Computed values

According to PBEsol, NbAsP (Cm) (at 4 GPa) has a volume of 16.2 A^3/atom.
According to PBEsol, ScBi2FeO6 (scandium bismuth iron oxide) (R3) (at 20 GPa) has a volume of 10.7 A^3/atom.